First-principles data

With r²SCAN molecular dynamics, we obtain for a primary Mo recoil in MoS₂ (2H polytype, bonded to 6 S, 150-atom cell at 0 K, at r2SCAN+rVV10's lattice, kicked about 3° off the line of one of its bonds, away from that neighbour, 42° from pointing at a bonded neighbour, 47° from the c axis, on a line that passes 1.3 Å from the S atom 3.8 Å ahead) (remark: not checked against measurements) a threshold displacement energy (for any lasting damage) of 26.0 eV and a threshold displacement energy (for a Frenkel pair, not necessarily of the struck atom) of 26.0 eV.